| Formula | Symmetry | System | Functional | Remark | Substitution energy [eV] |
|---|---|---|---|---|---|
| Ti₂TaMoCo₈ intermetallic | Pmm2 | Mg_Ti defect (next to 12 Co, 2 Ta and 2 Ti), 1 out of 4 | r²SCAN+rVV10 | doubtful: it includes the strain energy of another functional's geometry | 0.78 |
| copper nitride | Pm-3m | Ge_N defect, 1 out of 8 | DFT (PBEsol) | doubtful: two programs disagree under PBEsol | 0.93 |